Calculations on the (010) surface of Zn$_3$Se$_2$Te [#9] (18.4 Å slab) with HSE06 yield an ionization energy of 6.04 eV. With SCAN+rVV10, we obtain for the (010) surface of Cd$_5$S$_2$Se$_2$Te [#8] (8.6 Å slab) (remark: doubtful: it includes the strain energy of another functional's geometry) a surface energy of 0.43 J/m². Calculations on the (110) surface of NaCl-type SnAs (4.0 Å slab) with r²SCAN+rVV10 yield a work function of 5.11 eV. Calculations on a neutral O vacancy (next to 2 Pt and 1 Sn) in a sheet of SnPtO4 (36-atom cell) with r²SCAN+D3(BJ)-ATM (remark: doubtful) yield an electron affinity of 5.90 eV. Calculations on Ba$_3$Ti$_3$PO$_8$ [#1] (middle dopant–dopant configuration) with r²SCAN (remark: doubtful) yield an interaction energy of the pair (negative for attraction) of -3.485 eV. With SevenNet-l3i5 (machine-learned potential), we obtain for BaAl$_2$Ti$_2$O$_8$ [#147] (remark: without LO-TO splitting) a highest zone-center phonon of 966 cm⁻¹. Calculations on a neutral cadmium-on-magnesium antisite in MgCd$_3$Sn$_2$O$_8$ [#6] (56-atom host supercell, chemical potentials taken from the elemental phases) with HSE06 yield a formation energy of 3.15 eV. Calculations on the (110) surface of YAg$_2$Al$_2$ [#129] (8.5 Å slab) with N12 yield a calculated band gap of 0.00 eV. Calculations on a phosphorus-for-arsenic substitution in In$_2$AsSb [#122] (1 in every 8 substituted) with OFR2 yield a substitution energy of 0.07 eV. With rev-vdW-DF2, we obtain for an isolated sheet of PdGeS$_3$ [#36] (thickness 1 layer) a cleavage energy of 0.27 J/m². Calculations on a gold-for-zinc substitution in MgHg$_2$ZnTe$_4$ [#156] (1 in every 4 substituted) with PET-OMAD-S (machine-learned potential) yield a substitution energy of 1.06 eV. With WC, we obtain for the (010) surface of LaPbO$_2$Cl [#11] (8.2 Å slab) an ionization energy of 5.12 eV.